[GGA-PBEsol] Ag2SmSi2 (Fmmm): cell parameter a = 5.935 Å, lattice parameter b = 5.948 Å, unit cell dimension c = 10.51 Å
[HSE] Cu2CaO2 (I41/amd): enthalpy of formation = -1.48 eV atom⁻¹
[rev-vdW-DF2] ZnSr2Ba2 (I4/mmm): DOS within ~0.4 eV of EF = 1.215 states/eV per atom
[r²SCAN] TiCdNa2O4 (I-4), Pb at the Na position (Pb_Na) (site 2 of 2), 10% Pb: calculated widest gap in the density of states around EF = 2.626 eV, calculated energy gap between occupied and unoccupied states = 0.437 eV
[HISS] MnCuSrTe3 (P21/m): calculated electronic band gap = 0.00 eV
[r²SCAN] Hf2Te3 (P21/m): enthalpy of formation = -0.91 eV atom⁻¹
[r²SCAN] Mo2SSe2Te, P substituting for Se (site 2 of 2) in a sheet, 1 in 12 (remark: doubtful): valence band maximum below the vacuum level = 4.98 eV
[rev-vdW-DF2] SnAl2GaRhSc3Ge (Pm) (remark: doubtful: it includes the strain energy of another functional's geometry): alloy formation enthalpy from the Amm2 parent compounds Sc3RhGaAl2Ge2 and Sc3RhGaAl2Sn2 = 8.910 meV/atom
[TM] pyrite-type ruthenium(IV) oxide: DOS within ~0.4 eV of EF = 0.510 states/eV per atom
[GGA-PBEsol] BaAu3Si (I4mm): lowest q = 0 optical phonon frequency ν_opt (minus sign if imaginary) = 15.53 cm^-1
[LDA] Bi2AsS (R-3m), (11-20) surface, 4.0 Å film: surface energy = 0.38 J/m²
[r²SCAN] Au5Ag6Cu (Immm), (001) surface, 18.1 Å film: DOS within ~0.2 eV of EF = 0.267 states/eV per atom